With DFT (r2SCAN), we obtain for Cu on Si's site at the C core of the basal 90° Shockley partial in silicon carbide (space group P6_3mc, #186) (4H polytype, Burgers vector 1/3⟨1-100⟩, line along ⟨11-20⟩, glide plane (0001), core structure: glide set, with the double-period reconstruction, one defect per 12.3 Å of line) (remark: this method missed its lab check in Si) a binding energy to the dislocation (positive = attractive) at a Fermi level 0.48 eV above the VBM of 1.56 eV and a binding energy to the dislocation (positive = attractive) at a Fermi level 2.4 eV above the VBM of 1.14 eV. With HSE06 on r²SCAN geometries, we obtain for Ga on Si's site at the 30° Shockley partial in silicon (space group Fd-3m, #227) (Burgers vector 1/6⟨112⟩, line along ⟨110⟩, glide plane (111), core structure: glide set, with its core atoms paired along the line, one defect per 15.4 Å of line) (remark: the same calculation in r2SCAN missed its lab check) an Eb to the dislocation (q = -1, Eb > 0 attractive) of 0.27 eV. Calculations on interstitial N at the 1/2⟨111⟩ edge dislocation in molybdenum (space group Im-3m, #229) (b = 1/2⟨111⟩, line direction ⟨112⟩, slip plane (110), defect spacing of 7.7 Å along the line) with DFT (PBEsol) (remark: the same calculation in r2SCAN missed its lab check in other metals) yield a dislocation binding energy Eb (Eb > 0 means attraction) of 1.62 eV. With HSE06 on r²SCAN geometries, we obtain for interstitial Zn at the As core of the 30° Shockley partial in gallium arsenide (space group F-43m, #216) (Burgers vector 1/6⟨112⟩, line along ⟨110⟩, glide plane (111), core structure: glide set, with its core atoms paired along the line, one defect per 16.0 Å of line) (remark: the same calculation in r2SCAN missed its lab check in Si) a binding energy to the dislocation (positive = attractive) for a mid-gap Fermi level, charge state 0 at the core and +2 in the bulk of 2.07 eV and an Eb to the dislocation (q = 0, Eb > 0 attractive) of 2.27 eV.